DFT results

gaseous ScCp2Br, name: bromobis(cyclopentadienyl)scandium by ωB97X-D3(BJ) → shortest Sc–C bond length (central atom to ligand) 2.434 angstrom, maximum Sc–C distance (central atom to ligand) 2.455 angstrom, r(Sc-Br) 2.522 angstrom, smallest Br–Sc–Cp(centroid) angle 112 °, maximum Br–Sc–Cp angle 113 °, θ(Cp-Sc-Cp) 136 °
alpha-Co, platinum–vacancy defect pair (PtCo–VCo), lowest-energy structure on the migration pathway by RPBE (remark: a rival form or path lies close; this method missed its lab check) → minimum principal component of the elastic dipole tensor (positive = expansive) 1.3 eV, median of the three elastic dipole tensor eigenvalues (positive when the crystal tends to expand) 3.8 eV, highest principal component of the elastic dipole tensor, P_max (positive for expansion of the host) 4.1 eV
CdTe, vacancy–vacancy defect pair (VCd–VTe), most stable geometry for each charge state by DD-r²SCAN (remark: not checked against measurements) → lowest principal elastic dipole moment at charge 0 (positive sign: defect expands the lattice) -1.9 eV, intermediate principal elastic dipole component, charge 0 (sign convention: positive = expansive) -0.4 eV, largest eigenvalue of the defect force-dipole tensor at charge 0 (positive when the defect expands the lattice) -0.4 eV
a-InGaZnO₄ (cooling rate 3 K/ps), O atom (bonded to 2 In and 1 Zn; 3.92 Å from the defect) at an O vacancy with one H 3.6 Å away (charge -1; as H on metal; the missing O was bonded to 2 In and 1 Zn; the metals nearest to the vacant site are Zn at 1.4 Å, Ga at 1.5 Å, In at 2.4 Å, Zn at 2.9 Å and Zn at 3.5 Å) by LAK on r²SCAN geometries (remark: such values missed their lab check; a learned potential made the glass; metals trap two of the electrons, and in HSE06 such forms are almost never as stable as charge +1) → NQCC C_Q for ¹⁷O 4.20 MHz
the reaction Ni(CH2CHCH2)(Cp)* → Ni(Cp)* + CH2CHCH2* on Ni/Si-terminated NiSi(111) precovered with 4.3 I per nm², 1.16 nm² cell by optB88-vdW//rev-vdW-DF2 (remark: the same calculation in rev-vdW-DF2 missed its lab check on clean surfaces' barriers; the layer rearranges into a higher form than its reference, and a lower one may exist) → activation energy from the adsorbed reactant 1.09 eV
hydroxylated α-Al₂O₃(1-102) slab with a terminal OH density of 4.1 nm⁻² and a bridging OH density of 4.1 nm⁻², etch step *Al + *OH + HI(g) → *Al-I + H2O(g) (HI turning OH into H2O), periodic slab with a lateral area of 1.22 nm² by r²SCAN+rVV10 → energy of the highest occupied state of the initial slab, referenced to vacuum -6.53 eV, lowest unoccupied orbital energy of the initial slab on the absolute vacuum scale -1.34 eV, vacuum-referenced energy of the slab's highest occupied state after reaction and desorption of any volatile product -6.17 eV, vacuum-referenced energy of the slab's lowest unoccupied state after reaction and desorption of any volatile product -2.01 eV
In₄AsP₃ (P-43m), interstitial potassium (Kᵢ), atomically ordered alloy by r²SCAN+rVV10 → Bader charge on K for defect charge state q = +1 0.65 e
hafnon (HfSiO₄), silicon-site iron (FeSi) by DD-RSH-CAM (remark: this method missed its lab check on levels) → emission bandwidth at 300 K for hole capture by a center of charge -2 0.75 eV